Within HSE06 on r²SCAN+rVV10 geometries, HfS2:As (space group P-3m1) with As substituting 2.08% of S, [As_S] = 6.2×10²⁰ cm⁻³ (bulk layered host at its undoped r2SCAN+rVV10 lattice constants, regularly spaced neutral dopants, without spin-orbit effects) (remark: not checked against measurements; the valence band edge is ill-defined) is found to have a theoretical mean energy of the second-lowest minority-spin As p level in the gap (above the valence band edge) of 1.09 eV, a theoretical bottom of the second-lowest minority-spin As p level in the gap (above the valence band edge) of 1.07 eV, a theoretical top of the second-lowest minority-spin As p level in the gap (above the valence band edge) of 1.10 eV, a filling of the second-lowest minority-spin As p level in the gap of 0.0 % and a share on As of the second-lowest minority-spin As p level in the gap of 34 %.